First-principles data

1. clean Ru(0001), bis(ethylcyclopentadienyl)ruthenium adsorbed on a full inhibitor layer of trimethylamine (bound by NMe3 → C3H8N* + ½ H2; 3.2 per nm²), less one molecule per cell,, 1.57 nm² of surface per supercell: r2SCAN+rVV10 minimum molecule–inhibitor H–H distance 2.04 Å, precursor Ru height above the top non-hydrogen atom of the undisturbed layer 2.7 Å, net QTAIM (Bader) charge of the adsorbed species -0.06 e
2. clean TiN(100), bis(ethylcyclopentadienyl)ruthenium adsorbed on a full inhibitor layer of butyltrihydroxysilane (bound by Si(nBu)(OH)3 → SiC4H11O3* + ½ H2; 5.6 per nm²), less one molecule per cell,, 1.78 nm² of surface per supercell: r2SCAN+rVV10 minimum molecule–inhibitor H–H distance 2.13 Å, precursor Ru height above the top non-hydrogen atom of the undisturbed layer 2.6 Å, net QTAIM (Bader) charge of the adsorbed species 0.01 e
3. clean W(110), Mo(C6H6)2 adsorbed on a full inhibitor layer of (dimethylamino)trimethylsilane (bound by SiMe3(NMe2) → SiC5H14N* + ½ H2; 2.0 per nm²), 1.48 nm² of surface per supercell: r2SCAN+rVV10 (remark: it binds more strongly between the inhibitors; the adsorbed precursor has a lower state, perhaps behind a barrier) minimum molecule–inhibitor H–H distance 2.25 Å, precursor Mo height above the top non-hydrogen atom of the undisturbed layer 2.7 Å, net QTAIM (Bader) charge of the adsorbed species 0.01 e
4. clean Cu(111), bis(ethylcyclopentadienyl)ruthenium adsorbed on a full inhibitor layer of ethanethiol (bound by EtSH → C2H5S* + ½ H2; 6.1 per nm²), less one molecule per cell,, 1.48 nm² of surface per supercell: r2SCAN+rVV10 minimum molecule–inhibitor H–H distance 2.22 Å, precursor Ru height above the top non-hydrogen atom of the undisturbed layer 2.0 Å, net QTAIM (Bader) charge of the adsorbed species 0.00 e
5. amorphous Al2O3 with 7.2×10¹⁴ OH/cm², bis(tert-butylimido)bis(dimethylamido)molybdenum adsorbed on a full inhibitor layer of acetylacetone (enol) (bound by Hacac + OH* → C5H7O2* + H2O; 3.6 per nm²), 1.11 nm² of surface per supercell: r2SCAN+rVV10 (remark: crowded by its periodic images; one patch of a glass that a learned potential made; the slab has a lower form) minimum molecule–inhibitor H–H distance 2.21 Å, precursor Mo height above the top non-hydrogen atom of the undisturbed layer 3.5 Å, net QTAIM (Bader) charge of the adsorbed species 0.00 e
6. clean Mo(110), bis(ethylbenzene)molybdenum adsorbed on a full inhibitor layer of 3-hexyne (bound by hexyne → C6H9* + ½ H2; 3.3 per nm²), less one molecule per cell,, 1.54 nm² of surface per supercell: r2SCAN+rVV10 minimum molecule–inhibitor H–H distance 2.12 Å, precursor Mo height above the top non-hydrogen atom of the undisturbed layer 2.6 Å, net QTAIM (Bader) charge of the adsorbed species 0.17 e